First-principles data

| Formula | System | Method | Shortest F_ads–Ti_surf bond distance [Å] | Largest change in d(C–F) from the free to the adsorbed molecule [Å] |
|---|---|---|---|---|
| octafluorocyclobutane adsorbed on chlorinated rutile TiO2(110), with 2.6 terminal Cl and 2.6 bridging Cl per nm² | coverage 0.87 per nm², intact | r2SCAN+rVV10 | 2.47 | 0.028 |